First-principles data

At the rVV10 level, rhombohedral Bi2PoSe2 (#160) shows a computed minimum direct energy gap of 0.267 eV.
According to HISS+SOC, monoclinic InGa3Al2N6 (#5) has a computed minimum direct energy gap of 3.933 eV.
At the DFT-HSE06 level, the (010) surface of monoclinic CaLaCuTe3 (#11) (8.6 Å thick layer) shows a computed minimum direct energy gap of 2.073 eV.
At the r2SCAN+D3(BJ) level, monoclinic Bi2In2Sb2Te9 (#12) (remark: doubtful: the gap is so narrow that the bands may be crossed or inverted) shows a computed minimum direct energy gap of 0.458 eV.
At the DFT-r2SCAN level, the (100) surface of tetragonal Y2NBi (#129) (4.5 Å thick layer) shows a computed minimum direct energy gap of 1.085 eV.
According to HISS, the (010) surface of Y2ScN3 (Immm) (7.1 Å film) has a computed minimum direct energy gap of 1.783 eV.
At the DFT-HSE06 level, the (010) surface of GaAl4P4As (Cm) (3.9 Å film) shows a computed minimum direct energy gap of 3.041 eV.
According to DFT-PBEsol, BeCd2SeTe2 (I-4m2) has a computed minimum direct energy gap of 0.945 eV.
At the DFT-HSE06 level, the (100) surface of tetragonal Ag2ZnSiO4 (#82) (7.4 Å thick layer) shows a computed minimum direct energy gap of 2.289 eV.
According to DFT-r2SCAN, the (001) surface of orthorhombic CsI2Br (#62) (9.7 Å thick layer) has a computed minimum direct energy gap of 2.305 eV.
At the r2SCAN+rVV10 level, the (110) surface of PbPo (Fm-3m) (9.3 Å film) shows a computed minimum direct energy gap of 0.896 eV.
At the vdW-DF-cx level, a two-dimensional structure of monoclinic CaTlI3 (#11) (3L) shows a computed minimum direct energy gap of 3.211 eV.
At the HISS level, a two-dimensional structure of monoclinic In4Ga2Te3Se3 (#8) (2L) shows a computed minimum direct energy gap of 1.813 eV.
According to HISS, the (100) surface of orthorhombic In3Al2P2As3 (#44) (6.2 Å thick layer) has a computed minimum direct energy gap of 1.542 eV.
According to DFT-HSE06, the (010) surface of monoclinic GeSi5 (#11) (3.9 Å thick hydrogen-passivated film) has a computed minimum direct energy gap of 2.838 eV and a surface formation energy with respect to the bulk and H2 molecules of 0.125 J/m2.
According to DFT-PBEsol, the (100) surface of orthorhombic RbLiO (#62) (9.7 Å thick layer) has a computed minimum direct energy gap of 1.164 eV.
At the EV93 level, the (11-20) surface of rhombohedral Cd4HgSTe4 (#160) (4.5 Å thick layer) shows a computed minimum direct energy gap of 1.979 eV.
At the HISS level, CdZn2O3 (Cc) shows a computed minimum direct energy gap of 2.580 eV.
At the DFT (LDA) level, the (110) surface of YNbIr2Sb2 (Pmn21) (8.0 Å film) (remark: doubtful: the gap is so narrow that the bands may be crossed or inverted) shows a computed minimum direct energy gap of 0.122 eV.
According to DFT-HSE06, the (110) surface of cubic BaSrSi (#216) (13.6 Å thick layer) has a computed minimum direct energy gap of 0.477 eV.
At the DFT-PBEsol level, tetragonal Rb4GaI5 (#79) shows a computed minimum direct energy gap of 3.107 eV.
According to DFT-HSE06, the (101) surface of LaAgOSe (P4/nmm) (11.2 Å film) has a computed minimum direct energy gap of 1.938 eV.
According to HISS, the (010) surface of monoclinic BaScAuS3 (#11) (9.8 Å thick layer) has a computed minimum direct energy gap of 2.484 eV.
According to HISS, a sheet of GaSF (R3m) (1 layer) has a computed minimum direct energy gap of 5.338 eV.